Computed values

Compound; Symmetry; Functional; Remark; Excess enthalpy over a mechanical mixture of Imm2 InGa2N2As and Imm2 InGa2N2Sb [meV atom⁻¹]
In2Ga4N4SbAs; C2, monoclinic; HSE06; doubtful: the cell and its end members may not have kept one structure; 19.29